Calculated properties

BEEF-vdW predicts that Ba_Sr in Sc2SrTe4 in P21/m, no. 11 (1/4 substitution) (remark: doubtful: it includes the strain energy of another functional's geometry) has a substitution energy of -0.2 eV.

PET-OMat-S (machine-learned potential) gives Ir_Co in Ga4CoRu2Sc in R-3m, no. 166 (1/4 substitution) a substitution energy of -0.4 eV.

PET-OMat-S (machine-learned potential) gives Hf_Ba in tetragonal barium dioxide in I4/mmm, no. 139 (1/16 substitution) (remark: doubtful: the cells may differ in a second way, such as a distortion that only some of them made, so their differences needn't come from the stated change) a substitution energy of -1.8 eV.

PBEsol gives Al_Ga (5-fold site) in Ga6Pt4Ca in P-6m2, no. 187 (1/18 substitution) a substitution energy of -0.6 eV.

vdW-DF3-opt2 predicts that Ge substituting for Ga in Sc2Pt2Ga in Immm (1 in 6) has a substitution energy of 0.2 eV.

PBEsol predicts that Cl_S (next to 2 Hf and 1 Sn) in SnHfS4 in C2/m, no. 12 (1/24 substitution) (remark: doubtful: it includes the strain energy of another functional's geometry) has a substitution energy of -1.4 eV.

PET-OMAD-S (machine-learned potential) gives Bi_Se (next to 2 Ge and 1 Sn) in a sheet of ordered Sn0.5Ge0.5Se (1/16 substitution) a substitution energy of 1.1 eV.

r2SCAN predicts that Zr_Hf in Co4Hf2ScSi4 in C2/m, no. 12 (1/6 substitution) has a substitution energy of 0.0 eV.

BEEF-vdW gives Cu_Ag (next to 3 Ga and 6 Sc) in GaAgSc in P31m, no. 157 (1/9 substitution) a substitution energy of -0.2 eV.

HSE06 predicts that In_Zn (6-fold site) in VZn2O4 in Imma, no. 74 (1/8 substitution) has a substitution energy of 0.7 eV.

r2SCAN gives Pb_In (next to 1 As and 3 P) in Ga4In2PAs5 in P3m1, no. 156 (1/8 substitution) a substitution energy of 1.6 eV.

r2SCAN predicts that N substituting for S (8-fold site) in Rb6HgS4 in P63mc (1 in 16) (remark: doubtful) has a substitution energy of 4.9 eV.

HSE06 gives Zn_Pd in AlPd in P213, no. 198 (1/16 substitution) (remark: doubtful) a substitution energy of 1.5 eV.

PBEsol predicts that Na substituting for K in Cs2KRhF6 in Fm-3m (1 in 4) has a substitution energy of 0.3 eV.

r2SCAN gives Sn_Pd in Pd2Ta in Immm, no. 71 (1/18 substitution) a substitution energy of 0.6 eV.

r2SCAN gives N substituting for O (site 1 of 5) in NaBaScSi2O7 in P21/m (1 in 14) a substitution energy of 5.0 eV.

HSE06 predicts that C substituting for B in Pd13B2 in P-1 (1 in 4) has a substitution energy of 1.7 eV.

PBEsol predicts that Al substituting for Co (6-fold site) in Hf4Co7Si6 in Im-3m (1 in 14) has a substitution energy of 2.2 eV.

r2SCAN+rVV10 gives Sn_Ni in hcp nickel (1/36 substitution) (remark: doubtful: it includes the strain energy of another functional's geometry) a substitution energy of 0.1 eV.

PBEsol gives C_B in In2Ru2LaB in P4/mmm, no. 123 (1/4 substitution) a substitution energy of 0.9 eV.

optB88-vdW gives Ge_Si (site 4 of 6) in Si11C in P-4m2, no. 115 (1/44 substitution) (remark: doubtful: it includes the strain energy of another functional's geometry) a substitution energy of 0.2 eV.

PET-OMat-S (machine-learned potential) gives Sn_In (next to 3 Cu, 3 In and 8 Ni) in In4Cu3Ni5 in P3m1, no. 156 (1/12 substitution) a substitution energy of -0.1 eV.

r2SCAN gives Pt_Pd (next to 8 Pd and 4 Ta) in BiPd6Ta in P4/mmm, no. 123 (1/24 substitution) a substitution energy of -0.4 eV.

WC gives Zr substituting for Y in YAuO in P4/nmm (1 in 8) (remark: doubtful: it includes the strain energy of another functional's geometry) a substitution energy of 0.6 eV.